{"formula": "rhombohedral Na2LiLaCl6", "sg": "R3, No. 146", "xc": "r2SCAN+rVV10 shifted to the HSE06 gap", "long-wavelength index of refraction": 1.65, "electronic dielectric constant": 2.74, "n(589 nm)": 1.67, "static electronic birefringence": 0.006, "refractive-index anisotropy at 589 nm": 0.006, "Abbe coefficient": 47}
{"formula": "triclinic MnGa2Te3S", "sg": "P1, No. 1", "xc": "r2SCAN+rVV10 shifted to the HSE06 gap", "long-wavelength index of refraction": 2.77, "electronic dielectric constant": 7.66, "n(589 nm)": 3.13, "static electronic birefringence": 0.082, "refractive-index anisotropy at 589 nm": 0.186, "direct absorption edge (α = 1 μm⁻¹) [eV]": 2.41}
{"formula": "Ba2SbO2SBr", "sg": "P21/m", "xc": "r2SCAN+rVV10 shifted to the HSE06 gap", "long-wavelength index of refraction": 2.04, "electronic dielectric constant": 4.15, "n(589 nm)": 2.10, "static electronic birefringence": 0.178, "refractive-index anisotropy at 589 nm": 0.213, "Abbe coefficient": 21}
{"formula": "orthorhombic TaO2Cl", "sg": "Cmcm, No. 63", "xc": "r2SCAN+rVV10 shifted to the HSE06 gap", "long-wavelength index of refraction": 2.14, "electronic dielectric constant": 4.57, "n(589 nm)": 2.20, "static electronic birefringence": 0.189, "refractive-index anisotropy at 589 nm": 0.228, "Abbe coefficient": 23}
{"formula": "trigonal Cm2O3", "sg": "P-3m1, No. 164", "xc": "r2SCAN shifted to the HSE06 gap", "long-wavelength index of refraction": 2.17, "electronic dielectric constant": 4.72, "n(589 nm)": 2.22, "static electronic birefringence": 0.022, "refractive-index anisotropy at 589 nm": 0.023, "Abbe coefficient": 32}
{"formula": "GaVF4", "sg": "C2/c", "xc": "r2SCAN+U shifted to the HSE06 gap", "long-wavelength index of refraction": 1.83, "electronic dielectric constant": 3.33, "n(589 nm)": 1.94, "static electronic birefringence": 0.071, "refractive-index anisotropy at 589 nm": 0.117, "direct absorption edge (α = 1 μm⁻¹) [eV]": 2.56}
{"formula": "orthorhombic BiIn2Se4I", "sg": "Pnma, No. 62", "xc": "r2SCAN+rVV10 shifted to the HSE06 gap", "long-wavelength index of refraction": 2.91, "electronic dielectric constant": 8.48, "n(589 nm)": 3.38, "static electronic birefringence": 0.157, "refractive-index anisotropy at 589 nm": 0.239, "direct absorption edge (α = 1 μm⁻¹) [eV]": 2.21}
{"formula": "orthorhombic BaCu(SeO3)2", "sg": "Pmn21, No. 31", "xc": "r2SCAN shifted to the HSE06 gap", "long-wavelength index of refraction": 1.82, "electronic dielectric constant": 3.30, "n(589 nm)": 1.85, "static electronic birefringence": 0.035, "refractive-index anisotropy at 589 nm": 0.045, "Abbe coefficient": 33}
{"formula": "PbTe", "sg": "Cm", "xc": "r2SCAN+rVV10 shifted to the HSE06 gap", "long-wavelength index of refraction": 3.86, "electronic dielectric constant": 14.9, "n(589 nm)": 5.66, "static electronic birefringence": 0.364, "refractive-index anisotropy at 589 nm": 0.414, "direct absorption edge (α = 1 μm⁻¹) [eV]": 1.47, "lab value": "PbTe (Fm-3m): refractive index 5.48 (at 18520 nm), electronic permittivity 33 (approximate value)"}
{"formula": "CsTlCoCl4", "sg": "P21/m", "xc": "r2SCAN+U+rVV10 shifted to the HSE06 gap", "long-wavelength index of refraction": 1.81, "electronic dielectric constant": 3.26, "n(589 nm)": 1.84, "static electronic birefringence": 0.034, "refractive-index anisotropy at 589 nm": 0.038, "Abbe coefficient": 30}
{"formula": "trigonal CsSrLaBr6", "sg": "P-31c, No. 163", "xc": "r2SCAN+rVV10 shifted to the HSE06 gap", "long-wavelength index of refraction": 1.66, "electronic dielectric constant": 2.76, "n(589 nm)": 1.69, "static electronic birefringence": 0.008, "refractive-index anisotropy at 589 nm": 0.009, "Abbe coefficient": 37}